Computed values

Crystal; Theory; Nearest-neighbour distance to C at the saddle point for the most facile hop [Å]; Perpendicular height at the transition state for the most favourable hop, referenced to the clean surface's highest atom [Å]; Bader charge at the transition state for the most favourable hop [e]; abs(m_s) of the adatom from Hirshfeld partitioning, saddle point of the lowest-barrier hop [μB]
individual In adatom on monolayer graphene; r2SCAN+rVV10; 2.59; 2.52; 0.61; 0.16